{"formula": "α-Al2O3(0001) slab with a fluorinated surface holding 15.3 F per nm²", "case": "reaction Al* + 3 F* + 3 Hacac(g) → Al vacancy + Al(acac)3(g) + 3 HF(g) at a top Al atom (originally bonded to 3 O and 3 F), 1.37 nm² surface cell", "xc": "r2SCAN+rVV10", "remark": "this method missed its lab check on which materials etch", "ΔE_overall per atom removed [eV]": 3.64}
{"formula": "bulk AlF3", "sg": "R-3c", "case": "etch reaction AlF3(s) + C2H6(g) → AlF2(C2H5)(g) + HF(g)", "xc": "ωB97M-V//r2SCAN+rVV10", "remark": "only r2SCAN+rVV10 has a lab check's verdict", "ΔE_overall per atom removed [eV]": 5.05}